First-principles data

a free-standing (112) film of 8 cation layers cut from tetragonal (P42/nmc) HfO2, indexed on a 3.6 × 3.6 × 5.2 Å cell, with 1 × (O replaced by NH) on each face per 36 Å² cell by r2SCAN+rVV10 (remark: not checked against measurements; it may have no barrier to the lower form; only metastable) => average bond length of surface NH bridging 2 metal atoms 2.15 Å, mean QTAIM charge of surface NH with 2 nearest-neighbour cations -1.17 e, average bond length of 3-fold coordinated surface O 2.15 Å, Bader partial charge averaged over surface oxygen atoms bridging 3 cations -1.31 e